Calculated properties

bismuth impurity at the asymmetric Σ9 CSL boundary on (111)/($\bar{1}$$\bar{1}$5), tilted about [1$\bar{1}$0], in fcc Cu, solute coverage of one atom per 1.00 nm²; PBEsol (remark: only its sign in r2SCAN was checked against measurements); Rice-Wang change in cleavage work per impurity atom (negative when embrittling), impurity at its minimum-energy site on either cleaved surface: -1.92 eV
amorphous Ga-Zn oxide (Ga:Zn = 1:1), Ga atom (bonded to 4 O; 3.79 Å from the defect) at an O vacancy holding two H (charge +2; as one H on metal and a hydroxyl; the missing O was bonded to 2 Ga and 1 Zn; nearest metals Ga at 1.9 Å, Ga at 1.9 Å, Ga at 3.5 Å, Zn at 3.8 Å and Ga at 3.8 Å); LAK on r2SCAN geometries (remark: such values missed their lab check; a learned potential made the glass; includes a lasting rearrangement of the glass); gallium-71 quadrupolar coupling C_Q: -14.5 MHz
bare GaSb(110) surface, reaction GaCl(g) → GaCl* (adsorption of a growth species), 1.58 nm² supercell; HSE06-D3(BJ)//r2SCAN+rVV10 (remark: not checked against measurements); adsorption energy E$_{ad}$ (more negative means stronger binding): -1.48 eV
the aqueous cleavage of the Si-N bond of Si(OH)3-NH2 (a cluster model of silicon nitride) by HF, 4 further explicit waters, etchant at 1 mol/L, associative path; LC-ωPBE-D3(BJ)/SMD//B3LYP-D4 (remark: this method missed its lab check; the change with temperature is unreliable; ωB97M-V's Si-N barriers are far below those from measured etch rates); log10 of the per-bond transition state theory rate in s⁻¹ at 80 °C in 1 M etchant: 9.2
Pt(CH$_3$)$_2$(CO)$_2$ + CH$_3$CH$_2$I → Pt(C$_2$H$_5$)(CH$_3$)$_2$I(CO)$_2$ (gas phase, oxidative addition); ωB97M-V//ωB97X-D3(BJ); Eckart-barrier tunneling enhancement factor at the highest saddle point at 100 °C: 1.1; Eckart-barrier tunneling enhancement factor at the highest saddle point at 200 °C: 1.1; Eckart-barrier tunneling enhancement factor at the highest saddle point at 300 °C: 1.1; Eckart-barrier tunneling enhancement factor at the highest saddle point at 400 °C: 1
initially clean Ge(100)-p(2×2) with buckled dimers after adsorption of 7.8 I atoms per nm², 1.28 nm² supercell; rev-vdW-DF2//r2SCAN+rVV10 (remark: a rebuilt layer, which a real surface needn't reach; r2SCAN+rVV10 missed its lab check on level shifts); vacuum level offset between the modified and unmodified surfaces (modified minus unmodified), referenced to the bulk-like region of the slab: 0.91 eV
surface-hydroxylated m-HfO$_2$($\bar{1}$11) (2.3 OH_t and 2.3 OH_br per nm²), Hf atom (bonded to 4 O, and to 2 O of the surface) of intact adsorbed Hf(OtBu)4, 0.57 nm⁻² coverage; r2SCAN on r2SCAN+rVV10 geometries; Bader atomic charge q(Hf) in the electronic ground state: 2.64 e; final-state Bader charge of Hf, including the core-hole charge: 2.77 e; gain in QTAIM electron population of the adsorbate due to the core hole (exaggerates the charge transfer): 0.26
reaction RhCl(CO)2* → RhCl(CO)* + CO* on Si-terminated MnP-type RhSi(011) (axes b < a < c) precovered with 7.6 CH3 per nm², supercell area of 1.58 nm²; harmonic transition-state theory on RPBE//rev-vdW-DF2 (remark: the layer rearranges into a higher form than its reference, and a lower one may exist; the search may have missed a lower arrangement of the layer; the barrier may be far too high, as the top wasn't joined to the reactant; no saddle, as the path falls straight to the products; may be too fast, as any rise to the separated fragments isn't counted); log10(s$_r$) at 300 °C, with s$_r$ the reactive sticking coefficient without blocking by the layer: -15.0
hexagonal GaN, aluminum substituting for gallium complexed with manganese substituting for gallium ($\mathrm{Al_{Ga}}$–$\mathrm{Mn_{Ga}}$), charge 0, spin 2, about Cs symmetry, nucleus: Ga with 4 N at 1.94 to 1.95 Å, 3.2 Å from the atom with the most spin, mean of 2 alike; PBEsol on HSE06 geometries; net unpaired spin inside the atomic Voronoi polyhedron: 0.014 electrons
amorphous InGaZnO4, Zn atom (bonded to 5 O; 3.96 Å from the defect) at an O vacancy holding one H (charge -1; as H on metal; the missing O was bonded to 1 In and 2 Ga; nearest metals Ga at 1.7 Å, Ga at 1.8 Å, In at 2.4 Å, Zn at 2.8 Å and Zn at 3.2 Å); LAK on r2SCAN geometries (remark: such values missed their lab check; a learned potential made the glass; metals trap two of the electrons, and in HSE06 such forms are almost never as stable as charge +1); C_Q(⁶⁷Zn): -20.1 MHz
Ga dangling bond back-bonded to three As atoms near the HfO$_2$/GaAs(110) interface, 1.0 Å into the GaAs from interface 1, the upper (110) face of GaAs against HfO2, total charge +1, reaction: Ga-H + H on an anion → bare Ga + H2; r2SCAN (remark: one path at one site in one model; the reactants have a lower arrangement; not checked against measurements); energy of the initial structure minus the summed energies of a lone neutral dangling bond, a gas-phase H$_2$ molecule and a hole at the GaAs VB maximum: -0.79 eV
a Ga vacancy near the interface of Si3N4 on the polar faces of Al0.25Ga0.75N, 3.2 Å into the Al0.25Ga0.75N from interface 1, the metal face, (0001), of Al0.25Ga0.75N against Si3N4, at a site bonded to 4 N; HSE06 (remark: one site in one model; a metastable level; the defect moves or rebonds away from this site; includes a wider rearrangement of the stack; a broken-symmetry spin state; this method missed its lab check); +2/+1 trap level above the Al$_{0.25}$Ga$_{0.75}$N valence band edge: 0.89 eV; CTL (+2/+1) depth below the Al$_{0.25}$Ga$_{0.75}$N CBM: 2.83 eV; (+2/+1) charge transition level above the a-Si$_3$N$_4$ VBM: 0.11 eV; depth of the (+2/+1) defect level below the conduction band edge of amorphous Si$_3$N$_4$: 4.33 eV
unfunctionalized TiN(100), ordered monolayer of the phosphonic acid C6H6F9O3P (R-PO(OH)2 → RPO3H* + ½ H2, R = 1H,1H,2H,2H-perfluorohexyl), coverage 3.2 molecules nm⁻², 2 per surface cell; rev-vdW-DF2 (remark: this kind of calculation missed its lab check; such changes were mostly too negative); work function change upon coating: 1.53 eV
NiSi (Pnma, No. 62), random substitution of nickel by cobalt, concentration 6% on the nickel sublattice, 3.1 per 100 sites overall; PBEsol; minimum Co–Co nearest-neighbor distance: 2.66 Å; minimum Co–Ni nearest-neighbor distance: 2.64 Å; minimum Co–Si nearest-neighbor distance: 2.24 Å; minimum Ni–Ni nearest-neighbor distance: 2.63 Å; minimum Ni–Si nearest-neighbor distance: 2.25 Å; minimum Si–Si nearest-neighbor distance: 2.56 Å
the reaction CNH2* → NH2* + C* on Si-terminated Mo5Si3(110); optB88-vdW//rev-vdW-DF2 (remark: the same calculation in rev-vdW-DF2 missed its lab check); activation energy from the adsorbed reactant: 1.80 eV
beta-Si$_3$N$_4$, magnesium substituting for silicon complexed with a silicon-on-nitrogen antisite defect ($\mathrm{Mg_{Si}}$–$\mathrm{Si_{N}}$), 3-coordinate N site, mean N–Si bond length 1.73 Å, spin-only moments 1 μB (charge 0) and 0 μB (charge -1), charge 0 in a higher-lying local minimum; DD-r2SCAN (remark: it has rearranged away from the named sites; such barriers missed their lab check, and real ones can be far lower); classical barrier for electron capture at charge state 0 (configuration-coordinate diagram): 1.17 eV; Marcus barrier for electron capture in charge state 0: 0.73 eV; nonradiative hole capture barrier in the Marcus approximation, charge state -1 before capture: 2.10 eV